Simulation summary

With HSE06, we obtain for D019 Mn3Ga a volume of 16.6 Å3/atom.
With OFR2, we obtain for LuYAsSb [#160] a volume of 25.5 Å3/atom.
With MACE-MPA-0 (machine-learned potential), we obtain for HfTiFe4 [P-3m1] a volume of 13.6 Å3/atom.
With PBEsol, we obtain for Pd9NiAg2 [#123] a volume of 14.5 Å3/atom.